DFT results

hybrid DFT (HSE06) predicts that the (0 0 1) surface plane of orthorhombic perovskite ScVO₃ (7.5 Å film) has an electron affinity of 3.0 eV.
vdW-DF3-opt1 predicts that a (110) film of GaN (about 8 Å thick, with Sc for the outermost Ga) has an electron affinity of 2.7 eV.
HISS predicts that the (101) surface of MgGa2Te4 [I-42m] (16.1 Å film) has an electron affinity of 4.2 eV.
hybrid DFT (HSE06) gives the (100) surface of Ba2ThS6 [P42/nmc] (5.5 Å film) an electron affinity of 2.2 eV.
r²SCAN+rVV10 gives the (0 1 0) surface plane of NaNiO₂ [P2₁/c, monoclinic] (9.0 Å film) an electron affinity of 3.9 eV.
DFT-PBEsol gives the (1 1 1) surface plane of MoO₂ [Fm-3m, cubic] (8.5 Å film) an electron affinity of 4.5 eV.
HISS gives the (110) surface of HfV2O6 [C2/m] (12.9 Å film) an electron affinity of 3.8 eV.
DFT (LDA) predicts that the (1 1 0) surface plane of SrCO₃ [Ama2, orthorhombic] (5.4 Å film) has an electron affinity of 1.8 eV.
optB88-vdW predicts that the (0 1 0) surface plane of LiAlSe₂ [Pna2₁, orthorhombic] (16.5 Å film) has an electron affinity of 3.1 eV.
DFT (LDA) gives the (11-20) surface of RbNaTlBi [R3m] (10.6 Å film) an electron affinity of 2.2 eV.
HSEsol gives the (0 0 1) surface plane of cotunnite-type MnF₂ [Pnma, orthorhombic] (10.3 Å film) (remark: not the ground state) an electron affinity of 3.2 eV.
DFT (LDA) predicts that the (010) surface of BaCu2Sb2Se6 [P-1] (13.6 Å film) has an electron affinity of 4.7 eV.